First-principles data

We ran PBEsol+DMFT on monoclinic C14H24N2NiO15P4 (C2/c) (-2% biaxial strain in the (001) plane) and found that its maximum long-time d-shell magnetic moment in the paramagnetic phase is 1.843 Bohr magnetons and its largest unscreened (instantaneous) d-shell local moment is 1.888 Bohr magnetons.

We ran PBEsol+DMFT on MgMn7S4Se4 (P3m1) (remark: not the ground state) and found that its maximum long-time d-shell magnetic moment in the paramagnetic phase is 4.815 Bohr magnetons and its largest unscreened (instantaneous) d-shell local moment is 4.834 Bohr magnetons.